Calculated properties

compound	case	method	remark	ΔE‡ for the hop into a neighboring Ti vacancy [eV]	vacancy-hop activation energy relative to Ti self-diffusion (migration barrier difference minus binding energy) [eV]
V at an Ti site in a-Ti$_{42}$Si$_{8}$N$_{50}$	mean value over the sites sampled	r2SCAN	not checked against measurements; a learned potential made the glass; other atoms move most in some hops; sites were chosen for an easy hop of the host's atom	1.08	0.06